Crystal; System; Functional; Remark; Adsorption energy of the reacted state relative to the gas-phase molecule (negative if exothermic) [eV]
SiMe3(NMe2) adsorbed on bare cubic TaN(100), distorted; coverage 0.65 per nm², reacted: split into SiC3H9 (on N) and C2H6N (on Ta), 1 Si-N bond opened; r2SCAN+rVV10; "this method missed its lab check; the thin slab distorts; the surface is metastable, as it has a lower form; other products may be lower"; -1.57
WCl5 on clean α-Al2O3(0001); coverage 0.73 per nm², reacted: split into WCl4 (on Al and O) and Cl (on Al), 1 W-Cl bond opened; r2SCAN+rVV10; "not checked against measurements; other products may be lower"; -3.41